First-principles data

an isolated pair of neutral P and In atoms, lowest electronic state found, head-on collision, by centre-of-mass energy by scalar-relativistic MP2 (remark: not checked against measurements) -> turning-point distance for a collision energy of 1000 eV 0.556 Å, turning-point distance for a collision energy of 3000 eV 0.3772 Å
an isolated pair of neutral Ti atoms, lowest electronic state found, head-on collision, by centre-of-mass energy by scalar-relativistic r2SCAN (remark: not checked against measurements; r2SCAN's free Ti atom has a configuration that isn't the lowest in CCSD(T)) -> turning-point distance for a collision energy of 1 eV 1.546 Å, turning-point distance for a collision energy of 3 eV 1.470 Å, turning-point distance for a collision energy of 10 eV 1.329 Å, turning-point distance for a collision energy of 30 eV 1.147 Å, turning-point distance for a collision energy of 100 eV 0.909 Å
isolated Cu⁰–Y⁰ atom pair, lowest electronic state found, head-on collision, vs. center-of-mass energy by scalar-relativistic r2SCAN (remark: not checked against measurements) -> turning-point distance for a collision energy of 1 eV 1.847 Å, turning-point distance for a collision energy of 3 eV 1.721 Å, turning-point distance for a collision energy of 10 eV 1.506 Å, turning-point distance for a collision energy of 30 eV 1.282 Å, turning-point distance for a collision energy of 100 eV 1.026 Å, turning-point distance for a collision energy of 300 eV 0.807 Å
an isolated pair of neutral Cs and La atoms, lowest electronic state found, head-on collision, by centre-of-mass energy by scalar-relativistic MP2 (remark: not checked against measurements; less sure, as one determinant describes the pair poorly) -> turning-point distance for a collision energy of 1 eV 2.669 Å
an isolated pair of neutral Zr and La atoms, lowest electronic state found, head-on collision, by centre-of-mass energy by scalar-relativistic ωB97M-V (remark: not checked against measurements) -> turning-point distance for a collision energy of 1000 eV 0.707 Å, turning-point distance for a collision energy of 3000 eV 0.507 Å
an isolated pair of neutral O and Bi atoms, lowest electronic state found, head-on collision, by centre-of-mass energy by scalar-relativistic MP2 (remark: not checked against measurements) -> turning-point distance for a collision energy of 300 eV 0.731 Å, turning-point distance for a collision energy of 1000 eV 0.511 Å, turning-point distance for a collision energy of 3000 eV 0.343 Å
an isolated pair of neutral Mn and Zn atoms, lowest electronic state found, head-on collision, by centre-of-mass energy by scalar-relativistic CCSD(T) (remark: not checked against measurements) -> turning-point distance for a collision energy of 1 eV 2.274 Å, turning-point distance for a collision energy of 10 eV 1.565 Å, turning-point distance for a collision energy of 100 eV 0.978 Å, turning-point distance for a collision energy of 300 eV 0.740 Å, turning-point distance for a collision energy of 1000 eV 0.528 Å, turning-point distance for a collision energy of 3000 eV 0.3742 Å
isolated Ge⁰–Hf⁰ atom pair, lowest electronic state found, head-on collision, vs. center-of-mass energy by scalar-relativistic r2SCAN (remark: not checked against measurements) -> turning-point distance for a collision energy of 300 eV 0.885 Å, turning-point distance for a collision energy of 1000 eV 0.661 Å, turning-point distance for a collision energy of 3000 eV 0.4854 Å
isolated Mn⁰–Hg⁰ atom pair, lowest electronic state found, head-on collision, vs. center-of-mass energy by scalar-relativistic Hartree-Fock (remark: not checked against measurements) -> turning-point distance for a collision energy of 1000 eV 0.654 Å, turning-point distance for a collision energy of 3000 eV 0.4728 Å
an isolated pair of neutral S and Tl atoms, lowest electronic state found, head-on collision, by centre-of-mass energy by scalar-relativistic Hartree-Fock (remark: not checked against measurements; lacks spin-orbit coupling, which matters here) -> turning-point distance for a collision energy of 1 eV 1.930 Å, turning-point distance for a collision energy of 3 eV 1.819 Å, turning-point distance for a collision energy of 10 eV 1.621 Å, turning-point distance for a collision energy of 30 eV 1.384 Å, turning-point distance for a collision energy of 100 eV 1.094 Å
isolated Sn⁰–I⁰ atom pair, lowest electronic state found, head-on collision, vs. center-of-mass energy by scalar-relativistic MP2 (remark: not checked against measurements) -> turning-point distance for a collision energy of 1 eV 2.080 Å, turning-point distance for a collision energy of 3 eV 1.994 Å, turning-point distance for a collision energy of 10 eV 1.811 Å, turning-point distance for a collision energy of 30 eV 1.567 Å, turning-point distance for a collision energy of 100 eV 1.264 Å, turning-point distance for a collision energy of 300 eV 1.007 Å
an isolated pair of neutral Ca and Fe atoms, lowest electronic state found, head-on collision, by centre-of-mass energy by scalar-relativistic MP2 (remark: not checked against measurements; less sure, as one determinant describes the pair poorly) -> turning-point distance for a collision energy of 1 eV 1.938 Å